Simulation summary

Ba2LaTaO6 (space group R-3), biaxial ε_∥ = +4.5%, (0001) plane
functional: GGA-PBE
lowest optical phonon at the zone centre (negative if imaginary): 63.45 cm⁻¹